Calculated properties

We ran PBE on KBaVS4 (P21/m) and found that its net moment is 0.00 μB/atom.
We ran r2SCAN on TiMoB₂ (Amm2) and found that its net moment is 0.00 μB/atom.
When MgTi2V2N5 (Pm) is calculated with r2SCAN, the net moment is 0.00 μB/atom.
We ran r2SCAN on MnFeGaS₄ (I4̄) and found that its net moment is 0.00 μB/atom.
When ZnBeS₂ (I4̄2d) is calculated with PBE, the net moment is 0.00 μB/atom.
When hexagonal GeSb₂Te₄ (R3̄m) is calculated with vdW-DF3-opt2, the net moment is 0.00 μB/atom.
When CsKAu₃As₂ (P3̄m1) is calculated with r2SCAN+rVV10, the net moment is 0.00 μB/atom.
When Rb₂CuP₃S₉ (P1̄) is calculated with HSEsol, the net moment is 0.00 μB/atom.
When Ba3SbBO3 (P63/mmc) is calculated with PBE, the net moment is 0.00 μB/atom.
When K₂RuS₂ (Immm) is calculated with r2SCAN, the net moment is 0.00 μB/atom.
When HfOS (P2₁3) is calculated with r2SCAN+rVV10, the net moment is 0.00 μB/atom.
When Ta₃VC₄ (I4/mmm) is calculated with r2SCAN, the net moment is 0.00 μB/atom.
When La₂CoPtO₆ (R3̄) is calculated with r2SCAN, the net moment is 0.00 μB/atom.
We ran r2SCAN+U on BaCo(TeO₃)₂ (P2₁) and found that its net moment is 0.00 μB/atom.
When K₃TeO₃F₃ (R3) is calculated with r2SCAN+rVV10, the net moment is 0.00 μB/atom.
We ran r2SCANh on GeSiO4 (P-421m) and found that its net moment is 0.00 μB/atom.
We ran PBE on Zr₆Os₇Si₅ (P6̄2m) and found that its net moment is 0.00 μB/atom.
We ran PBE on HfTa₄C₅ (P6₃/mmc) and found that its net moment is 0.00 μB/atom.
When kuznetsovite (Hg₃(AsO₄)Cl) is calculated with r2SCAN, the net moment is 0.00 μB/atom.
When CrO₃ (Ama2) is calculated with r2SCAN+rVV10, the net moment is 0.00 μB/atom.
We ran r2SCAN+D4 on SbSeI (Pnma) and found that its net moment is 0.00 μB/atom.
When Mn₅Pd₁₃Ge₂ (Amm2) is calculated with PBE, the net moment is 1.16 μB/atom.
We ran HSEsol on KCaBi (F4̄3m) and found that its net moment is 0.00 μB/atom.
We ran PBE on ordered CuBSe₀.₅S₁.₅ (Pmn2₁) and found that its net moment is 0.00 μB/atom.
We ran HSE06 on SrAlAsS (P3m1) and found that its net moment is 0.00 μB/atom.
When Fe₇ZnAs₈ (Pbam) is calculated with r2SCAN (remark: the magnetic order is undecided), the net moment is 0.45 μB/atom.
We ran r2SCAN on CaBi3 (Pm-3m) and found that its net moment is 0.00 μB/atom.
When NaCl-type BaSe is calculated with r2SCAN, the net moment is 0.00 μB/atom.
When NaNbO₃ (Pnma) is calculated with r2SCAN, the net moment is 0.00 μB/atom.
We ran r2SCAN+rVV10 on La₂CCl₂ (P3̄m1) and found that its net moment is 0.00 μB/atom.
We ran r2SCAN+U on KSrCrF6 (P63) (remark: the magnetic order is undecided) and found that its net moment is 0.33 μB/atom.
When V₃O₂(PO₄) (P1̄) is calculated with r2SCAN+rVV10, the net moment is 0.00 μB/atom.